Calculated properties

the reaction of H3PO4 with Hf(OH)3–OHf(OH)3 (model compound for HfO2) that cleaves the Hf–O linkage in aqueous solution (1 further explicit water, [etchant] = 1 M, path with the metal binding the incoming group first) was studied in ωB97M-V/C-PCM//B3LYP-D4 (remark: this method missed its lab check; includes the metal's uptake of water; the metal may hold too few waters; forms with a further bridge, which can be much lower, were left out), where its ΔG(TS4) vs. separated reactants (Hf–O cleavage, 25 °C) equals -67.6 kJ/mol and its G(product complex) − G(separated reactants) at 25 °C equals -69.1 kJ/mol.

Within DD-r2SCAN, a Be–B defect pair (BeSi–BSi) in 4H-carborundum (global-minimum configuration found for each charge state) (remark: not checked against measurements) is found to have a lowest eigenvalue of the elastic dipole tensor in charge state 0 (positive for lattice expansion) of -14.9 eV, an intermediate principal elastic dipole component, charge 0 (sign convention: positive = expansive) of -7.4 eV and a maximum eigenvalue of the elastic dipole tensor P_ij for q = 0 (positive = expansive) of -2.1 eV.

Within PBEsol ΔSCF on r2SCAN+rVV10 geometries, a surface Zr atom (bonded to 6 O, and to O of the adsorbate; 1.6 Å below the adsorbate-free surface's top heavy atom; one of 2 alike) beside intact adsorbed Si(OEt)4 on (-111)-oriented monoclinic ZrO2 after surface hydroxylation (4.5 × 10¹⁴ OH/cm² in bridging sites) (adsorption density 0.75 nm⁻²) (remark: its lab check passed, but had no case like this; a bond of the surface opens; less sure for a transition metal in a compound) is found to have a Zr 3d5/2 core-level shift with respect to the substrate line of 0.10 eV.

An O atom (bonded to 2 In and 1 Ga; 3.59 Å from the defect) at an O vacancy (charge +2; the missing O was bonded to 1 In and 2 Ga; nearest metals Ga at 1.9 Å, Ga at 2.1 Å, In at 2.1 Å, In at 3.3 Å and Ga at 3.5 Å) in amorphous phase of In-Ga-Zn-O with 3:2:1 cation stoichiometry was studied in LAK on r2SCAN geometries (remark: such values missed their lab check; a learned potential made the glass; includes a lasting rearrangement of the glass; the sign means little, as η is near 1), where its C_Q(¹⁷O) equals -3.85 MHz.

The etch step *PH2 + *PH → *P + PH3(g) (PH3 forming from PH2 and a neighbouring PH; once the site has reacted with 3 HCl) on bare GaP(110) (1.25 nm² cell) was studied in RPBE//r2SCAN+rVV10 (remark: not checked against measurements; the initial surface may have a lower form), where its E_a equals 1.64 eV.

A recoil event initiated on the tellurium sublattice of diantimony tritelluride (tetradymite structure, primary knock-on atom coordinated by 3 Sb, 140-atom simulation cell at 0 K with the r2SCAN+rVV10 lattice, Miller-Bravais recoil direction [0.93 -1 0.07 0.06], 19° from the nearest bond direction, straight-line path passing 1.0 Å from the Sb atom 2.8 Å ahead) was studied in r2SCAN molecular dynamics (remark: not checked against measurements; from the kinematics of one head-on collision with a free atom), where its minimum incident Xe ion energy to transfer the threshold displacement energy (any surviving defect) equals 18.0 eV and its threshold electron energy for any lasting knock-on damage equals 643 keV.

Ru randomly substituted for Al in scandium trialuminide in Pm-3m, cubic (defect-to-lattice-site ratio 5.8:100, corresponding to 8% of the aluminum positions) was studied in DFT (PBEsol), where its shortest Ru–Ru distance equals 2.95 Å, its minimum Ru–Sc nearest-neighbor distance equals 2.77 Å, its minimum Ru–Al nearest-neighbor distance equals 2.59 Å, its shortest Sc–Sc distance equals 3.90 Å, its minimum Sc–Al nearest-neighbor distance equals 2.75 Å and its shortest Al–Al distance equals 2.65 Å.

Within r2SCAN+rVV10 on rescaled rev-vdW-DF2 geometries, inward migration of oxygen at the stepped (211) surface of iridium (θ_O = 15.1 nm⁻² (11 atoms/cell), least-bound atom, IS: lowest subsurface minimum at depth ≤ 2.15 Å, FS: lowest minimum at depth 2.15–4.3 Å, rest of the adlayer still adsorbed) (remark: not checked against measurements) is found to have an overall barrier height excluding zero-point energy of 4.09 eV.

SiI2N(CH3)2* → N(CH3)2* + SiI2* on the Si/Ti-terminated C54-TiSi2(131) surface, indexed with a < b < c was studied in harmonic transition-state theory on r2SCAN+rVV10//rev-vdW-DF2 (remark: the same calculation in rev-vdW-DF2 missed its lab check on barriers; further bonds break past the saddle), where its common logarithm of the rate constant of the back reaction in s⁻¹ per site, at 300 °C and unit coverages equals 7.1.

The reaction TaCl5 → TaCl4* + Cl* (dissociative adsorption) on bare Pt(111) surface (1.07 nm² surface cell) was studied in r2SCAN+rVV10 (remark: this method missed its lab check on barriers; its electronic state is in doubt), where its energy barrier measured from the adsorbed state equals 0.21 eV, its TS energy vs. separated reactants equals -2.06 eV, its reverse activation energy equals 0.57 eV and its ΔE‡_overall, largest rise from any state to a subsequent one equals 0.21 eV.

Within PBEsol on rescaled r2SCAN geometries, a P interstitial (P_i) in Al3Ru2 in I4/mmm, tetragonal (at 1 bar P2, assuming no compound formation) (remark: not checked against measurements) is found to have a log10 of the phosphorus solubility (atoms per host atom) at 100 °C of -21.5, a log10 of the phosphorus solubility (atoms per host atom) at 400 °C of -14.4 and a log10 of the phosphorus solubility (atoms per host atom) at 800 °C of -11.0.

An N atom (in C6H18HfN3; bonded to 2 C and Hf; one of 3 alike) of the adsorbed product of the step S-H* + Hf(NMe2)4 → S-Hf(NMe2)3* + HNMe2 on (2×1)-reconstructed Ge(100) surface with one Ge–SH and one Ge–H per dimer, all Ge–SH on the same side of the row (adsorption density 0.78 nm⁻²) was studied in r2SCAN on r2SCAN+rVV10 geometries (remark: the product may have lower forms), where its ground-state Bader charge of N equals -1.30 e, its Bader charge of N with the core hole (hole charge included) equals -1.20 e, its adsorbate's uptake of Bader electrons in response to core ionisation (overstates the charge transfer) equals 0.16 and its range (max − min) of N 1s shifts over like atoms in the initial-state approximation equals 0.07 eV.

A H–Mg defect pair (H_i–Mg_Al) in wurtzite aluminium nitride (charge +1, spin 1/2, about Cs symmetry, nucleus: Al with 4 N at 1.87 to 1.91 Å, 1.91 Å from the atom with the most spin) was studied in DD-PBE0 on HSE06 geometries (remark: the isotropic part lacks core polarization), where its ²⁷Al Fermi contact coupling A_iso equals -27.5 MHz and its axial part b of the aluminum-27 hyperfine interaction (A∥ = A_iso + 2b) equals 1.71 MHz.

Within r2SCAN+rVV10, the reaction Si-O + H2S → Si-SH + H-O of one molecule with one Si-O bond in Si27C18O45H54 model of porous organosilicate glass (SiCOH) with two methyls for every three silicon atoms (one bond chosen as representative, 1.63 Å long, coordination 3 O + 1 C at the attacked Si and 2 Si at the leaving O, angle at that O 143°) (remark: this method missed its lab check on reaction energies; the glass is a bond-switching model) is found to have a Gibbs energy of reaction Δ_rG (25 °C, all partial pressures 1 bar) of 1.33 eV, a Gibbs energy of reaction Δ_rG (400 °C, all partial pressures 1 bar) of 1.92 eV and a Gibbs energy of reaction Δ_rG (900 °C, all partial pressures 1 bar) of 2.65 eV.

HI* dissociation into H* and I* on (CH3)3CN-covered Mo(110) ((CH3)3CN coverage 2.9 nm⁻²) (surface cell area 1.75 nm²) was studied in RPBE//rev-vdW-DF2 (remark: the clean surface was searched harder than the layer; the saddle is mainly another motion than the bond's breaking; the clean surface's cell may differ in width; the clean surface's value is doubtful), where its difference in gas-referenced transition-state energy between the covered and clean surfaces (covered − clean) equals 0.79 eV.

cobalt metal in P63/mmc, hexagonal (under uniaxial tension along [10-10], all other stress components relaxed) was studied in DFT (PBEsol) (remark: past the first instability in PBEsol), where its magnetic moment per 2-atom cell at 12.5% tensile strain equals 3.26 μ_B, its magnetic moment per 2-atom cell at 15% tensile strain equals 3.29 μ_B, its magnetic moment per 2-atom cell at 17.5% tensile strain equals 3.33 μ_B, its magnetic moment per 2-atom cell at 20% tensile strain equals 3.36 μ_B, its magnetic moment per 2-atom cell at 22.5% tensile strain equals 3.38 μ_B and its magnetic moment per 2-atom cell at 25% tensile strain equals 3.4 μ_B.

Within DD-PBE0, a-InGaZnO4 (cooled at 270 K/ps) with interstitial O (site in which it sits as a peroxide ion with charge 0, one O having Zn neighbours at 1.94, 1.98 Å and the other Zn at 1.93 Å plus In at 2.15 Å, Fermi level at E_CBM, μ_O = ½E_tot(O2)) (remark: a learned potential made the glass; not checked against measurements, and a related check on crystals missed; one site in one model; includes a lasting rearrangement of the glass) is found to have an E_form, charge state -2 of -1.44 eV.

Within DFT (r2SCAN), Mo on the Ru site at the coincidence interface between RuAl(110) and Si-terminated 3C-SiC(111) (solute in place of Ru, 1.1 Å away from the interface plane, areal density one solute per 1.64 nm², 13:20 cell matching, rotation angle 16.1°, SiC in-plane strains of 0.8% and -1.3%) (remark: not checked against measurements; an idealized interface, with no sites tried inside the SiC; the host has moments that may be an artifact) is found to have an E_seg vs. substitutional solute in bulk RuAl (E_seg < 0: segregation favored) of 0.04 eV.

Within ωB97M-V/SMD//B3LYP-D4, the second transition state in the aqueous cleavage of the Si-O bond of Si(CH=CH2)(CH3)2-OSiH3 (a cluster model of a silylated oxide or low-k film) by HF (3 further explicit waters, etchant at 1 mol/L, associative path; at this point: Si-O breaks and 2 H transfers) is found to have a Si-O Wiberg bond order (bond to the leaving group) of 0.44, an IAO partial charge of the central Si of 1.51 e and an IAO partial charge of the leaving oxygen atom of -1.00 e.

Within RPBE//rev-vdW-DF2, the Al(CH3) adsorbate on the RhAl(110) slab with mixed Al–Rh termination and a pre-existing P adlayer of 5.9 atoms/nm² (surface cell area 1.01 nm²) (remark: the same calculation in rev-vdW-DF2 missed its lab check on clean surfaces; the surface itself rearranges) is found to have a formation energy relative to Al(s), CH4(g) and H2(g) of -0.49 eV and an adsorption energy relative to that on the clean surface (positive = destabilized) of 0.15 eV.

Within r2SCAN-D4//ωB97X-D3(BJ), the reactant complex of the gas-phase oxidative addition Ru(acac)2(CO) + CH3OH → RuH(CH3O)(acac)2(CO) (singlet; acac: acetylacetonate) (remark: not checked against measurements) is found to have an enthalpy change from the free reactants at 298 K of -84.3 kJ/mol.

An As dopant on an Al site (AsAl) in α-aluminum(III) oxide (total spin moment of 0 μB in the +2 charge state and 1 μB in the +1 charge state) was studied in DD-r2SCAN (remark: one charge is never the lowest (negative U)), where its ε(+2/+1) − E_v equals 5.24 eV and its E_c − ε(+2/+1) equals 4.91 eV.

Within ωB97M-V/SMD//B3LYP-D4, the aqueous cleavage of the Si-C bond of Si(OH)2F-CH2SiH3 (a cluster model of SiC or SiCO) by HF with H3O⁺ (3 additional explicit water molecules, 1 M preassociated etchant, associative pathway) (remark: this method missed its lab check) is found to have a ΔG‡(25 °C, largest rise from reactants or any earlier minimum) of 149.2 kJ/mol and a base-10 logarithm of the per-bond Eyring rate in s⁻¹ at 25 °C and a pre-associated etchant concentration of 1 mol L⁻¹ of -13.3.

Within TASK, a near-interface V_C for SiO2 on polar-face 4H-SiC (model 3) (SiO2/4H-SiC(000-1) (C face) interface 2, site in the 4H-SiC 0.7 Å from the interface, 4 Si neighbours) (remark: one site in one model; shallow levels aren't counted; the defect moves or rebonds away from this site; includes a wider rearrangement of the stack) is found to have an equilibrium defect charge at E_F − E_V = 0, referenced to the 4H-SiC valence band of 2 e and a stable charge state at the CBM of 4H-SiC of 0.00 e.

A N–Al defect pair (NO–AlY) in cubic yttrium sesquioxide (charge +2, spin 1/2, on the Y site with 6 O at a mean 2.28 Å, about C1 symmetry, nucleus: Y with 6 O at 2.19 to 2.44 Å, 3.35 Å from the atom with the most spin) was studied in PBEsol on HSE06 geometries, where its site spin magnetisation (Voronoi-cell integration) equals 0.008 electrons.

the gas-phase oxidative addition RhCp + HBr → RhHCpBr was studied in ωB97X-D3(BJ), where its separation in the product of the bromine and hydrogen atoms whose bond was cleaved equals 2.75 Å, its MBO(Br···H) for the cleaved bond in the product equals 0.03, its Rh–Br internuclear separation for the product's new bond equals 2.37 Å, its Mayer's bond order for the new rhodium-bromine bond in the reaction product equals 0.89, its Rh–H internuclear separation for the product's new bond equals 1.55 Å and its Mayer's bond order for the new rhodium-hydrogen bond in the reaction product equals 0.90.

the reaction RhCl(CO)2* → Rh(CO)2* + Cl* on Rh(100) was studied in harmonic transition-state theory on optB88-vdW//rev-vdW-DF2 (remark: the same calculation in rev-vdW-DF2 missed its lab check on barriers; it probably has a faster way to split), where its log10 of the forward rate constant in s⁻¹ at 200 °C equals 11.4, its log10 of the forward rate constant in s⁻¹ at 300 °C equals 11.5, its log10 of the forward rate constant in s⁻¹ at 400 °C equals 11.7, its common logarithm of the rate constant of the back reaction in s⁻¹ per site, at 300 °C and unit coverages equals 7.6 and its log10 of the reaction probability per gas-surface collision at 300 °C equals 0.0.

Within RPBE//r2SCAN+rVV10, the reaction SiH3* + H* → SiH4(g) (recombinative desorption) at two neighbouring top atoms (Ga-SiH3 and Ga-H) on H-passivated GaN(0001), except at the reaction site (θ_H = 0.75 ML, cell area 1.05 nm²) (remark: r2SCAN+rVV10 missed its lab check on barriers; a higher saddle may lie on the way; the saddle covers only a later part of the step; the surface rearranged as it relaxed) is found to have an E_a of 2.25 eV and a max(E_j − E_i) over all states i and later states j of the reaction path, including the desorbed state of 2.25 eV.

Within LC-ωPBE-D3(BJ)/SMD//B3LYP-D4, the Si(OH)3-Si(SiH3)2GeH3/HF2⁻ etch reaction (SiGe cluster model, Si-Si bond breaking, aqueous) (microsolvated by 3 extra waters, 1 mol/L etchant, associative route) (remark: this method missed its lab check) is found to have a ΔG‡(25 °C, largest rise from reactants or any earlier minimum) of 49.3 kJ/mol and a log10(k_Eyring/s⁻¹) per bond at 25 °C with 1 mol/L etchant of 4.2.

Within r2SCAN ΔSCF, an In–In defect pair (InSn–InSn) in romarchite (tin(II) oxide) (charge 0, atom: O with 3 Sn at 2.18 to 2.20 Å and 1 In at 2.30 Å, 2.3 Å from the defect) (remark: such values missed their lab check) is found to have an initial-state O 1s binding-energy shift with respect to the pristine crystal of -0.12 eV.

the aqueous reaction HOCl + SiH(OH)2(SiH3) → HCl + Si(OH)3(SiH3) (undissociated molecules at 1 mol/L in pure water, no explicit solvent) was studied in ωB97M-V/C-PCM//B3LYP-D4 (remark: checked against only a few measurements), where its Δ_rG(25 °C) equals -364.1 kJ/mol.

Within r2SCAN+rVV10, Au_2 adsorbed on pristine CoSi2(111) with an outermost Si-Co-Si trilayer (unreacted on the surface) (remark: this method missed its lab check; the heaped form may be barely stable, or a saddle) is found to have a ΔE(upright or heaped − flat-lying) of 1.98 eV.